Simulation summary

Crystal, Symmetry, Method, Result
tetragonal scandium iron cobalt boride Sc₂FeCo₅B₂, P4/mbm, DFT (r2SCAN), net moment 0.49 μB/atom
monoclinic Zn₂TeO₅, C2/c, DFT (r2SCAN), lattice thermal conductivity along a at 300 K by the Boltzmann equation in r2SCAN 3.33 W/(m K); lattice thermal conductivity along b at 300 K by the Boltzmann equation in r2SCAN 2.59 W/(m K); lattice thermal conductivity along c at 300 K by the Boltzmann equation in r2SCAN 4.05 W/(m K); free path beyond which half of the heat is carried at 300 K by the Boltzmann equation in r2SCAN 13.7 nm; mean lattice thermal conductivity with one isotope of each element at 300 K by the Boltzmann equation in r2SCAN 3.39 W/(m K); share of the heat-carrying phonons' scattering that is by four-phonon collisions at 300 K by the Boltzmann equation in r2SCAN 15.5 %
rhombohedral Sc₂Co₃Cu intermetallic, R3̄m, DFT (r2SCAN), density 6.51 g/cm³; energy above competing phases -5 meV/atom; cohesive energy 4.63 eV/atom; states at Fermi level 0.54 per eV per atom
hexagonal Ag₂SbTe, P6̄m2, r2SCAN+rVV10, density 8.02 g/cm³; energy above competing phases 134 meV/atom; cohesive energy 2.84 eV/atom; states at Fermi level 0.46 per eV per atom
monoclinic CoNiAs₂S₂, P2₁, DFT (r2SCAN), bulk modulus 123 GPa
ZrGe2O6, P-31m, DFT (r2SCAN), shear modulus 126 GPa; Young's modulus 321 GPa
orthorhombic SnZnAsP, I2₁2₁2₁, DFT (r2SCAN), "mean linear thermal expansion at 300 K in the full quasi-harmonic approximation by r2SCAN 6.7 10⁻⁶/K; share of the positive part of the expansion at 300 K that modes with a negative Grüneisen parameter cancel, by r2SCAN 10 %"
hexagonal Y₃Pd₂Au₃ intermetallic, P6̄2m, "the Boltzmann equation for a metal (on r2SCAN's electron-phonon coupling, with PBEsol's spin-orbit correction)", "mean free path of electrons at 300 K in r2SCAN, with any correction for spin-orbit coupling 4.7 nm; phonon-limited resistivity at 300 K in r2SCAN, with any correction for spin-orbit coupling 41.95 μΩ cm; resistivity at 300 K of a square wire 8 nm wide in r2SCAN, with any correction for spin-orbit coupling 53.2 μΩ cm; Drude lifetime of the electrons at 300 K 8.4 fs; ratio of the highest to the lowest resistivity by direction in r2SCAN, with any correction for spin-orbit coupling 1.14; phonon-limited resistivity at 300 K along the best direction in r2SCAN, with any correction for spin-orbit coupling 40.25 μΩ cm"